1. silicon ditelluride (SiTe2) (space group P41212, No. 92): GGA-PBEsol directionally averaged hole effective mass (harmonic mean) 0.284 m_0